According to HISS, interstitial carbon near the 4H-SiC(1-100)/SiO2 interface (0.9 Å into the 4H-SiC from interface 1, bonded to 3 C at charge +2, bonded to 3 C + 1 Si at charge -2) (remark: one site in one model; includes a wider rearrangement of the stack; the defect moves or rebonds away from this site; the same calculation in HSE06 missed its lab check) has a +2/+1 trap level above the valence band edge of 4H-SiC of 0.78 eV, a +1/0 trap level above the valence band edge of 4H-SiC of 2.01 eV and a 0/-1 trap level above the valence band edge of 4H-SiC of 3.28 eV.